Simulation summary

Formula & Space group & System & Theory & Remark & Surface energy γ [J m⁻²] & experiment \\
\hline
BiAgBa & P6₃/mmc & (112̄0) surface plane, d_slab = 7.4 Å & r²SCAN & - & 0.68 & - \\
MoTi₃N₂ & Imm2 & (010) surface plane, d_slab = 4.1 Å & PET-MAD-S 1.6 (machine-learned potential) & - & 2.12 & - \\
hcp Cd & P6₃/mmc & (0001) surface plane, d_slab = 11.3 Å & PBE & doubtful: it includes the strain energy of another functional's geometry & 0.17 & Cd (phase not stated): mean surface energy = 0.67 J/m² (573 K) \\
In₃P₂As & Imm2 & (010) surface plane, d_slab = 19.2 Å & MS2 & doubtful: it includes the strain energy of another functional's geometry & 0.68 & - \\
Hg₂CdMg₂S₂Te₃ & Cm & (010) surface plane, d_slab = 6.5 Å & LDA & - & 0.39 & - \\
Al₂PAs & R3m & (112̄0) surface plane, d_slab = 9.9 Å & SCAN & doubtful: it includes the strain energy of another functional's geometry & 0.95 & - \\
Ga₄InP₅ & Imm2 & (100) surface plane, d_slab = 7.9 Å & PBE & - & 0.68 & - \\
wurtzite BN & - & (101̄0) surface plane, d_slab = 8.8 Å & vdW-DF2 & doubtful: it includes the strain energy of another functional's geometry & 1.99 & - \\
InGaP2 & P3m1 & (11-20) surface, 4.0 Å film & LDA & doubtful: it includes the strain energy of another functional's geometry & 0.65 & - \\
IrRu & P6̄m2 & (112̄0) surface plane, d_slab = 5.5 Å & PET-OMAD-S (machine-learned potential) & - & 3.57 & - \\
NbTa₂Ge₆ & C222 & (001) surface plane, d_slab = 20.4 Å & PBEsol & doubtful: it includes the strain energy of another functional's geometry & 2.06 & - \\
Al₄TaTi & Amm2 & (010) surface plane, d_slab = 5.9 Å & MACE-MPA-0 (machine-learned potential) & - & 1.82 & - \\
TiO2(B) & C2/m & (110) surface, 7.2 Å film & MACE-MPA-0 (machine-learned potential) & - & 0.51 & TiO2 (rutile, P42/mnm): mean surface energy = 2.2 J/m² (anhydrous surface) \\
fcc Ag & - & (001) surface plane, d_slab = 12.2 Å & EAM (force field) & - & 0.98 & Ag (Fm-3m): mean surface energy = 1.14 J/m² \\
AlGaIn₂N₄ & P3m1 & (112̄0) surface plane, d_slab = 5.1 Å & CHGNet 0.3.0 (machine-learned potential) & - & 0.82 & - \\
LiAgCl2 & R-3m & (11-20) surface, 7.4 Å film & PBEsol & - & 0.30 & - \\
CaSO₄ & F4̄3m & (110) surface plane, d_slab = 9.0 Å & SevenNet-l3i5 (machine-learned potential) & - & 0.42 & - \\
InGa2Al2Sb5 & R3m & (11-20) surface, 4.5 Å film & SevenNet-0 (machine-learned potential) & - & 0.31 & - \\
pyrite-type SnO₂ & - & (001) surface plane, d_slab = 7.7 Å & PBE & doubtful: it includes the strain energy of another functional's geometry & 1.46 & - \\
anti-Ruddlesden–Popper Bi₂Ca₄O & - & (100) surface plane, d_slab = 11.7 Å & PBEsol & - & 0.92 & - \\
rock-salt YbS & Fm-3m & (001) surface, 17.0 Å film & SCAN & doubtful: it includes the strain energy of another functional's geometry & 0.64 & - \\
L10 NiFe & - & (110) surface plane, d_slab = 3.5 Å & PBE & - & 2.31 & - \\
3C-GaP & - & (110) surface plane, d_slab = 9.6 Å & PBEsol & - & 0.89 & surface energy = 1.9 J/m² (zinc-blende, (110) face) \\
AlIn₂PAs₂ & P3m1 & (112̄0) surface plane, d_slab = 8.4 Å & revPBE & doubtful: it includes the strain energy of another functional's geometry & 0.44 & - \\